Calculated properties

| Crystal | Symmetry | Case | Theory | Remark | Result | measured |
|---|---|---|---|---|---|---|
| Pb2BiNbO6 | Pmm2, No. 25 | - | DFT-LDA | - | formation enthalpy -1.93 eV per atom | - |
| ScSb5O12 | R-3m, No. 166 | lattice fixed to that of LaSb5O12 | DFT (PBE) | - | calculated lowest direct band-gap energy E_dir 2.907 eV | - |
| ordered InP0.8As0.2 | I-4m2, No. 119 | - | DFT (PBE) | doubtful: the gap is so narrow that the bands may be inverted | conduction-band effective mass 0.02 m_e | - |
| MoCrO6 | Pm, No. 6 | - | PBE+D3(BJ) | - | formation enthalpy -1.77 eV per atom | - |
| GeSi2N4 | Pm, No. 6 | - | DFT-LDA | - | cell length a 7.699 Å; cell length b 2.952 Å; c lattice constant 7.727 Å; volumetric mass density 4.023 g/cc; average distance from each atom to its closest neighbor 1.741 Å; lattice parameter β (conventional cell) 119.7 degrees | - |
| CrNbS4 | Cmmm, No. 65 | - | DFT (PBEsol) | - | distance from Cr to its farthest first-shell neighbor 2.350 Å | - |
| MgPtTiO4 | Imma, No. 74 | -1% axial strain in the [001] direction | MACE-MPA-0 (machine-learned potential) | - | ΔE vs. the undeformed cell 0.188 meV/atom; uniaxial tensile stress (negative in compression) -0.454 GPa | - |
| ordered Sn1.5Ge0.5C | I-4m2, No. 119 | +1% axial strain in the [110] direction | DFT (PBEsol) | doubtful | N(E) within ~0.2 eV of E_F 0.100 states/eV per atom | - |
| NaBaZrTaO6 | F-43m, No. 216 | - | SevenNet-l3i5 (machine-learned potential) | without LO-TO splitting | highest optical phonon frequency at Γ 844 cm-1 | - |
| B2NAs | P-4m2, No. 115 | under biaxial strain of -0.5% in the (110) plane | DFT (PBEsol) | - | ΔE vs. the undeformed cell 0.698 meV/atom; mean in-plane normal stress in the tension-positive convention -2.263 GPa | - |
| Bi2InSbTe6 | - | two-dimensional (2D) nanosheet, in-plane ε_xx = ε_yy = +1.5% | DFT (PBE) | doubtful | VBM depth below vacuum 5.33 eV | - |
| CuAu-ordered Ga0.5Al0.5As | - | - | PBE+D3(BJ) | - | calculated E_g 1.17 eV | - |
| Ruddlesden-Popper Sr2ZrO4 | - | - | DFT (r2SCAN) | - | calculated E_g 3.75 eV | - |
| Ge2HfN4 | Cc, No. 9 | under biaxial strain of +0.5% in the (100) plane | DFT (PBEsol) | - | V/N 11.8 Å3/atom | - |
| stannous selenide | - | two-dimensional (2D) nanosheet, lattice fixed to that of GeSe | DFT (PBEsol) | - | average distance from each atom to its closest neighbor 2.719 Å; distance between the outermost atomic planes 3.399 Å; avg. NN distance at the Sn site (5 neighbors) 2.872 Å | - |
| D022 titanium trialuminide | - | - | DFT (r2SCAN) | - | N(E) within ~0.2 eV of E_F 0.403 states/eV per atom; average Fermi velocity 5.013 10⁵ m/s | - |
| Li8HfO6 | R-3, No. 148 | under biaxial strain of +1.5% in the (0001) plane | DFT (PBEsol) | - | V/N 8.9 Å3/atom | - |
| Fe3Co | Pm-3m, No. 221 | lattice fixed to that of Fe3Pt | DFT (PBE) | - | N(E) within ~0.2 eV of E_F 1.338 states/eV per atom; spin polarization near the Fermi level -76.94 %; maximum local spin moment 2.729 μ_B | - |
| Ni2RhCo | Fm-3m | - | SevenNet-0 (machine-learned potential) | - | V/N 11.8 Å3/atom | - |
| WSe2 | - | sheet | DFT (PBEsol) | - | cell length a 3.270 Å; average distance from each atom to its closest neighbor 2.524 Å; distance between the outermost atomic planes 3.349 Å | - |
| CdHgSTe | P3m1, No. 156 | - | Stillinger-Weber (force field) | without LO-TO splitting | highest optical phonon frequency at Γ 328 cm-1 | - |
| L12 TaIr3 | Pm-3m | - | PET-OMat-S (machine-learned potential) | - | polycrystalline longitudinal sound velocity 5.254 km s⁻¹; S-wave velocity of the polycrystalline material 3.101 km s⁻¹; elastic-constant Debye temperature T_D 413.8 K | - |
| Pb3F5Br | Cmc2_1, No. 36 | under 4.5 GPa pressure | BLYP | doubtful | conduction-band effective mass 0.97 m_e | - |
| ordered W0.5Mo0.5S2 | - | two-dimensional (2D) nanosheet, uniaxial strain of -1% in the sheet plane, transverse to the shortest primitive vector | GFN1-xTB (tight binding) | - | conduction-band effective mass 0.51 m_e | - |
| titanium(III) nitride | Fm-3m, No. 225 | lattice fixed to that of HfN | DFT (PBEsol) | - | N(E) within ~0.2 eV of E_F 0.568 states/eV per atom; average Fermi velocity 5.620 10⁵ m/s | - |
| silicon(IV) oxide | P1, No. 1 | under biaxial strain of +2% in the (001) plane | DFT-LDA | doubtful | directionally averaged hole effective mass (harmonic mean) 4.759 m_e | - |
| BaMg2Bi2 | P-3m1, No. 164 | -1.2% axial strain in the [0001] direction | GW (G0W0 from LDA) | - | calculated E_g 1.03 eV | - |
| trigonal barium silicide | P-3m1, No. 164 | under 1 GPa pressure | DFT (PBEsol) | - | cell length a 4.031 Å; c lattice constant 5.161 Å; volumetric mass density 4.426 g/cc; average distance from each atom to its closest neighbor 2.687 Å; shortest Ba–X distance (X in the first shell) 3.266 Å; distance from Ba to its farthest first-shell neighbor 3.266 Å | BaSi2 (high-pressure form, EuGe2 type, P-3m1): a = 4.047, c = 5.33 Å (X-ray diffraction), density = 4.26 g/cm³ |
| ordered Ge0.625Si0.375 | P3m1, No. 156 | under 1 GPa pressure | TPSS | - | calculated lowest direct band-gap energy E_dir 0.498 eV | - |
| InGe | I-4m2 | on the lattice of PbGe | DFT (PBE) | - | N(E) within ~0.2 eV of E_F 0.572 states/eV per atom; average Fermi velocity 9.364 10⁵ m/s | - |
| ordered Cd0.5Hg0.5S | P3m1, No. 156 | - | PET-OMAD-S (machine-learned potential) | - | lowest Γ-point phonon frequency excluding acoustic modes (imaginary reported as negative) 28.81 cm-1 | - |
| Pb2NbZrO6 | P4/mmm, No. 123 | - | SevenNet-l3i5 (machine-learned potential) | - | lowest Γ-point phonon frequency excluding acoustic modes (imaginary reported as negative) -105.3 cm-1 | - |